Computed values

Within LDA, a V_O⁰ center (4-fold site) in RuAgO₃ [Pmmm] (30-site supercell, all Δμ = 0 relative to the elemental phases) (remark: doubtful: it includes the strain energy of another functional's geometry) is found to have an E_f of 3.20 eV.
Within mBEEF, the BaMgPdAl (112̄0) surface [R3m] (film thickness 8.9 Å) (remark: doubtful: it includes the strain energy of another functional's geometry) is found to have a specific surface energy of 0.70 J m-2.
the ZrMoSi (0 1 0) surface [Pnma] (film thickness 7.0 Å) was studied in HSE06 (remark: doubtful: it includes the strain energy of another functional's geometry), where its specific surface energy equals 2.70 J m-2.
the Ga₂AlAsSe₃ (0 1 0) surface [Cm] (film thickness 3.9 Å) was studied in PBEsol, where its CBM depth below vacuum equals 3.53 eV.